Calculated properties

MgCp2 adsorbed on amorphous Al2O3 with 7.2 OH per nm², coverage 0.90 per nm², intact
functional: r²SCAN+rVV10
remark: partly dissociated, with a bond stretched by over 18%; one small patch, and a learned potential made the glass; the surface is metastable, as it has a lower form; a bond of the surface opens
minimum Mg-O distance between adsorbate Mg and surface O: 2.03 angstrom
minimum C-Al distance between adsorbate C and surface Al: 2.08 angstrom
largest Δd(Mg-C) on adsorption: 2.138 angstrom
largest-magnitude change in C-C bond length on adsorption (signed): -0.040 angstrom
largest Δd(C-H) on adsorption: 0.010 angstrom